DFT results

Within VASP (PBE), TiN on 1.8 nm HfO2 and 0.7 nm SiO2, oxygen plane with 3 vacant, contact plane with 4 vacant, second plane with 1 O is found to have a V_GS(th) of -0.544 V, a log10 of the gate leakage current density of -0.325 A/cm², a number of channel carriers per unit area of 20.6 10¹²/cm² and an effective work function (EWF) of 3.66 eV.